r2SCAN meta-GGA gives hole self-trapping in In$_{2}$CuAgS$_{4}$ (I$\bar{4}$2m, tetragonal) (remark: no self-trapped carrier was found) a trapping energy of 0.00 eV.
r2SCAN+rVV10 gives a self-trapped hole in Ge2SiS4 (P21/c) a trapping energy of 0.15 eV, a level position above the VBM of 0.80 eV, a distortion energy E$_{dist}$ of 0.65 eV and a hopping energy barrier E$_{hop}$ of 0.13 eV.
r2SCAN meta-GGA predicts that a small electron polaron in GaInBa$_{2}$O$_{5}$ (Imma, orthorhombic) (remark: no self-trapped carrier was found) has a trapping energy of 0.00 eV.
r2SCAN+rVV10 gives a self-trapped electron in ThNBr (P4/nmm) (remark: no self-trapped carrier was found) a trapping energy of 0.00 eV.
r2SCAN+rVV10 gives a small electron polaron in Cd$_{2}$HgMgS$_{4}$ (I$\bar{4}$2m, tetragonal) (remark: no self-trapped carrier was found) a trapping energy of 0.00 eV.
r2SCAN meta-GGA gives a small electron polaron in β-CdP$_{2}$ (remark: no self-trapped carrier was found) a trapping energy of 0.00 eV.
r2SCAN meta-GGA predicts that a small electron polaron in stannite InZn$_{2}$CuS$_{4}$ (remark: no self-trapped carrier was found) has a trapping energy of 0.00 eV.
r2SCAN meta-GGA gives a self-trapped electron in Ta2O5 (Cm) a trapping energy of 0.27 eV, a level depth from the CBM (E$_{CBM}$ − E) of 0.66 eV and a distortion energy E$_{dist}$ of 0.39 eV.